Relaxed structures from a DFT study of SiH3SiH2 adsorbed on Ni/Si-terminated NiSi(111) precovered with 7.8 Ni per nm²

They can include metastable forms and reference structures, such as a clean host or a free molecule. Learned potentials proposed many of the starting structures, and made any amorphous part.

A slab (H5Ni51Si50), relaxed in rev-vdW-DF2 with the first 51 atoms held:
106
Lattice="12.2077 0 0 -3.6401 9.4845 0 0 0 25" pbc="T T F"
Si 10.925 0.632 6
Si 5.643 3.794 6
Si 0.36 6.955 6
Ni 10.224 2.833 6.214
Ni 4.942 5.995 6.214
Ni -0.341 9.156 6.214
Si 5.426 0.475 6.349
Si 0.144 3.637 6.349
Si 7.069 6.798 6.349
Si 1.746 1.488 6.425
Si 8.671 4.65 6.425
Si 3.389 7.811 6.425
Ni 3.874 2.291 6.56
Ni -1.409 5.453 6.56
Ni 5.516 8.614 6.56
Si 8.455 1.331 6.774
Si 3.172 4.492 6.774
Si -2.11 7.654 6.774
Ni 6.365 2.25 7.511
Ni 1.083 5.412 7.511
Ni 8.008 8.573 7.511
Ni -0.119 1.743 7.78
Ni 6.806 4.905 7.78
Ni 1.523 8.066 7.78
Si 9.998 2.662 8.517
Si 4.716 5.824 8.517
Si -0.567 8.985 8.517
Ni 2.372 1.702 8.731
Ni 9.297 4.863 8.731
Ni 4.015 8.025 8.731
Si 6.102 0.357 8.942
Si 4.499 2.505 8.866
Si 0.82 3.518 8.942
Si -0.783 5.667 8.866
Si 7.745 6.68 8.942
Si 6.142 8.828 8.866
Ni 8.229 1.16 9.077
Ni 2.947 4.321 9.077
Ni -2.336 7.483 9.077
Si 0.603 0.2 9.291
Si 7.528 3.361 9.291
Si 2.246 6.522 9.291
Ni 10.721 1.119 10.028
Ni 5.438 4.28 10.028
Ni 0.156 7.441 10.028
Ni 4.236 0.612 10.296
Ni -1.046 3.773 10.296
Ni 5.879 6.934 10.296
Si 2.147 1.531 11.033
Si 9.072 4.692 11.033
Si 3.789 7.854 11.033
Ni 6.741 0.583 11.191
Ni 8.377 6.906 11.237
Ni 1.429 3.738 11.253
Si 5.205 2.395 11.383
Si 3.581 4.543 11.439
Si -0.092 5.552 11.411
Si -1.699 7.71 11.443
Si 6.852 8.712 11.445
Si 8.874 1.36 11.458
Ni 0.409 0.047 11.645
Ni 7.338 3.203 11.612
Ni 2.047 6.35 11.597
Si -0.384 2.228 11.808
Si 6.592 5.4 11.778
Si 1.293 8.558 11.807
Ni 9.741 3.138 12.591
Ni 4.465 6.312 12.632
Ni -0.791 9.47 12.61
Ni 3.341 2.591 12.698
Ni -1.932 5.753 12.743
Ni 4.974 8.883 12.764
Si 6.538 0.301 13.442
Si 1.12 3.419 13.528
Si 8.092 6.627 13.53
Ni 5.814 2.486 13.587
Ni 0.49 5.641 13.644
Ni 7.43 8.842 13.713
Ni -0.579 1.893 14.013
Ni 6.412 5.055 13.963
Si 2.562 6.447 14.007
Si -0.924 7.388 14.03
Si 7.863 3.293 14.092
Si 4.334 4.113 14.076
Ni 1.174 8.275 14.061
Si 0.954 0.179 14.164
Si 9.495 0.958 14.217
Si 4.157 1.121 14.33
Si -1.153 4.186 14.385
Si 5.824 7.378 14.356
Ni 2.12 1.962 14.849
Ni 9.018 5.106 14.836
Ni 3.653 8.263 14.955
Ni 2.37 4.439 15.05
Ni -2.839 7.616 15.09
Ni 7.466 1.314 15.254
Ni 4.419 5.95 15.296
Ni 9.605 2.801 15.394
Ni -0.78 9.145 15.391
Si 1.997 9.324 16.107
H 6.25 1.307 16.424
H 4.513 5.71 16.876
Si 3.74 7.206 17.024
H 1.494 9.037 17.492
H 2.488 6.753 17.704
H 4.626 7.836 18.051

A slab (H5Ni51Si50), relaxed in rev-vdW-DF2 with the first 51 atoms held:
106
Lattice="12.2077 0 0 -3.6401 9.4845 0 0 0 25" pbc="T T F"
Si 10.925 0.632 6
Si 5.643 3.794 6
Si 0.36 6.955 6
Ni 10.224 2.833 6.214
Ni 4.942 5.995 6.214
Ni -0.341 9.156 6.214
Si 5.426 0.475 6.349
Si 0.144 3.637 6.349
Si 7.069 6.798 6.349
Si 1.746 1.488 6.425
Si 8.671 4.65 6.425
Si 3.389 7.811 6.425
Ni 3.874 2.291 6.56
Ni -1.409 5.453 6.56
Ni 5.516 8.614 6.56
Si 8.455 1.331 6.774
Si 3.172 4.492 6.774
Si -2.11 7.654 6.774
Ni 6.365 2.25 7.511
Ni 1.083 5.412 7.511
Ni 8.008 8.573 7.511
Ni -0.119 1.743 7.78
Ni 6.806 4.905 7.78
Ni 1.523 8.066 7.78
Si 9.998 2.662 8.517
Si 4.716 5.824 8.517
Si -0.567 8.985 8.517
Ni 2.372 1.702 8.731
Ni 9.297 4.863 8.731
Ni 4.015 8.025 8.731
Si 6.102 0.357 8.942
Si 4.499 2.505 8.866
Si 0.82 3.518 8.942
Si -0.783 5.667 8.866
Si 7.745 6.68 8.942
Si 6.142 8.828 8.866
Ni 8.229 1.16 9.077
Ni 2.947 4.321 9.077
Ni -2.336 7.483 9.077
Si 0.603 0.2 9.291
Si 7.528 3.361 9.291
Si 2.246 6.522 9.291
Ni 10.721 1.119 10.028
Ni 5.438 4.28 10.028
Ni 0.156 7.441 10.028
Ni 4.236 0.612 10.296
Ni -1.046 3.773 10.296
Ni 5.879 6.934 10.296
Si 2.147 1.531 11.033
Si 9.072 4.692 11.033
Si 3.789 7.854 11.033
Ni 1.459 3.741 11.229
Ni 8.373 6.899 11.233
Ni 6.714 0.567 11.264
Si 8.851 1.375 11.42
Si 5.216 2.389 11.394
Si -0.068 5.547 11.421
Si -1.7 7.691 11.446
Si 6.837 8.708 11.432
Si 3.597 4.539 11.451
Ni 0.401 0.04 11.62
Ni 7.336 3.213 11.61
Ni 2.055 6.356 11.62
Si -0.337 2.236 11.782
Si 6.571 5.402 11.783
Si 1.264 8.547 11.806
Ni 9.787 3.146 12.564
Ni -0.821 9.462 12.59
Ni 3.384 2.553 12.715
Ni -1.923 5.719 12.721
Ni 4.45 6.317 12.65
Ni 4.966 8.907 12.773
Si 1.175 3.469 13.496
Si 8.096 6.613 13.515
Si 6.442 0.17 13.573
Ni 5.844 2.43 13.622
Ni 0.501 5.674 13.678
Ni 7.421 8.841 13.679
Si 9.625 1.126 13.925
Ni -0.489 1.942 13.998
Ni 6.385 5.078 13.974
Ni 1.062 8.232 14.014
Si 0.934 0.175 14.084
Si 7.892 3.396 14.063
Si 4.345 4.062 14.122
Si 2.564 6.561 14.08
Si -1.017 7.316 14.095
Si 5.82 7.364 14.338
Si 4.179 1.029 14.4
Si -1.104 4.202 14.43
Ni 2.13 1.963 14.812
Ni 9.077 5.149 14.859
Ni 7.672 1.357 14.998
Ni 2.372 4.463 15.053
Ni 9.258 7.65 15.122
Ni 3.869 8.357 15.133
Ni 4.367 5.946 15.305
Ni 9.632 2.786 15.397
Ni -0.941 9.129 15.366
Si 8.552 0.292 16.704
H 4.213 5.593 16.859
H 6.33 9.367 16.964
Si 3.849 7.222 17.11
H 2.498 7.142 17.744
H 7.988 0.721 18.034
H 4.847 7.444 18.207

A slab (H5Ni51Si50), relaxed in rev-vdW-DF2 with the first 51 atoms held:
106
Lattice="12.2077 0 0 -3.6401 9.4845 0 0 0 25" pbc="T T F"
Si 10.925 0.632 6
Si 5.643 3.794 6
Si 0.36 6.955 6
Ni 10.224 2.833 6.214
Ni 4.942 5.995 6.214
Ni -0.341 9.156 6.214
Si 5.426 0.475 6.349
Si 0.144 3.637 6.349
Si 7.069 6.798 6.349
Si 1.746 1.488 6.425
Si 8.671 4.65 6.425
Si 3.389 7.811 6.425
Ni 3.874 2.291 6.56
Ni -1.409 5.453 6.56
Ni 5.516 8.614 6.56
Si 8.455 1.331 6.774
Si 3.172 4.492 6.774
Si -2.11 7.654 6.774
Ni 6.365 2.25 7.511
Ni 1.083 5.412 7.511
Ni 8.008 8.573 7.511
Ni -0.119 1.743 7.78
Ni 6.806 4.905 7.78
Ni 1.523 8.066 7.78
Si 9.998 2.662 8.517
Si 4.716 5.824 8.517
Si -0.567 8.985 8.517
Ni 2.372 1.702 8.731
Ni 9.297 4.863 8.731
Ni 4.015 8.025 8.731
Si 6.102 0.357 8.942
Si 4.499 2.505 8.866
Si 0.82 3.518 8.942
Si -0.783 5.667 8.866
Si 7.745 6.68 8.942
Si 6.142 8.828 8.866
Ni 8.229 1.16 9.077
Ni 2.947 4.321 9.077
Ni -2.336 7.483 9.077
Si 0.603 0.2 9.291
Si 7.528 3.361 9.291
Si 2.246 6.522 9.291
Ni 10.721 1.119 10.028
Ni 5.438 4.28 10.028
Ni 0.156 7.441 10.028
Ni 4.236 0.612 10.296
Ni -1.046 3.773 10.296
Ni 5.879 6.934 10.296
Si 2.147 1.531 11.033
Si 9.072 4.692 11.033
Si 3.789 7.854 11.033
Ni 6.726 0.57 11.245
Ni 8.373 6.9 11.239
Ni 1.434 3.73 11.276
Si 8.862 1.367 11.45
Si 5.2 2.382 11.445
Si 3.57 4.532 11.419
Si -0.071 5.553 11.409
Si 6.839 8.706 11.408
Si -1.69 7.665 11.46
Ni 0.401 0.016 11.585
Ni 7.331 3.198 11.632
Ni 2.048 6.368 11.615
Si -0.37 2.22 11.796
Si 6.592 5.399 11.795
Si 1.287 8.554 11.79
Ni -0.808 9.472 12.54
Ni 9.755 3.136 12.599
Ni 4.502 6.299 12.575
Ni -1.891 5.712 12.723
Ni 4.999 8.875 12.731
Ni 3.325 2.57 12.791
Si 6.429 0.248 13.527
Si 8.116 6.618 13.526
Si 1.201 3.353 13.588
Ni 0.591 5.557 13.638
Ni 5.783 2.487 13.698
Ni 7.423 8.805 13.653
Si 0.938 0.146 13.934
Si 4.35 4.263 13.911
Ni -0.537 1.88 14
Ni 6.438 5.095 14.012
Si 2.617 6.493 14.041
Ni 1.06 8.161 13.97
Si 9.58 0.991 14.078
Si 7.865 3.344 14.11
Si 4.146 0.993 14.315
Si -1.079 4.153 14.393
Si -0.952 6.934 14.493
Si 5.822 7.371 14.458
Ni 9.118 5.147 14.838
Ni 3.77 8.272 14.854
Ni 7.641 1.293 15.095
Ni 2.076 1.909 15.071
Ni 2.454 4.421 15.17
Ni 9.259 7.666 15.154
Ni -0.934 9.023 15.162
Ni 9.638 2.794 15.355
Ni 4.353 5.93 15.393
H 3.288 5.008 16.409
Si 1.478 0.442 16.782
Si 2.614 3.023 16.95
H 0.009 0.517 17.056
H 3.939 2.688 17.562
H 2.166 0.296 18.116
H 1.712 3.413 18.088
